Formula; Space group; System; Functional; Remark; Result
TiAuGa; F4̄3m; -; PET-OMat-S (machine-learned potential); -; lowest optical phonon at the zone centre (negative if imaginary) 177.7 cm⁻¹
Rb2TlGaSe6; Cm; -; PBEsol; doubtful: differences from other cells or methods may come from unequal k-meshes, smearings or other settings; lowest optical phonon at the zone centre (negative if imaginary) -85.22 cm⁻¹
HgZnTe₂; I4̄2d; under an applied pressure of 4.5 GPa; GAM; -; lowest optical phonon at the zone centre (negative if imaginary) 23.09 cm⁻¹
CdY3C; Pm-3m; -; MACE-MPA-0 (machine-learned potential); -; lowest optical phonon at the zone centre (negative if imaginary) 86.83 cm⁻¹
LiRbTe; F4̄3m; -; WC; -; lowest optical phonon at the zone centre (negative if imaginary) 112.6 cm⁻¹
In₄SbAsBi₂; I4̄; -; PBEsol; -; lowest optical phonon at the zone centre (negative if imaginary) 27.03 cm⁻¹
Pb4SSe2Te; R3m; at 4 GPa; PBEsol; -; lowest optical phonon at the zone centre (negative if imaginary) 44.90 cm⁻¹
GeO2; I41/amd; -; r²SCAN; -; lowest optical phonon at the zone centre (negative if imaginary) 180.9 cm⁻¹
As₂OS₂; Cmc2₁; -; r²SCAN+D3(BJ); -; lowest optical phonon at the zone centre (negative if imaginary) 56.48 cm⁻¹
FrKF₂; R3̄m; (0001) biaxial strain, ε = -1.2%; PBEsol; -; "lowest optical phonon at the zone centre (negative if imaginary) 63.83 cm⁻¹; mean electronic relative permittivity 2.428; long-wavelength refractive index (mean over directions) 1.558; birefringence (extraordinary less ordinary index) -0.039"
BeHg3Te4; I-42m; -; HSE06; -; lowest optical phonon at the zone centre (negative if imaginary) 26.86 cm⁻¹
InGa₃Sb₃As; Pmm2; under uniaxial strain of -0.75% in the [100] direction; PBEsol; -; lowest optical phonon at the zone centre (negative if imaginary) 37.64 cm⁻¹
MgZn₃Ge₄As₈; P1; lattice parameters set to MgZn₃Si₄As₈ values; HSE06; -; lowest optical phonon at the zone centre (negative if imaginary) 51.64 cm⁻¹
Zn₂ScPd₂; C2/m; -; r²SCAN; -; lowest optical phonon at the zone centre (negative if imaginary) 85.60 cm⁻¹
TlKCl₂; R3̄m; -; PBEsol; -; lowest optical phonon at the zone centre (negative if imaginary) 51.72 cm⁻¹
L12 zirconium trialuminide; -; -; HISS+SOC; -; lowest optical phonon at the zone centre (negative if imaginary) 227.6 cm⁻¹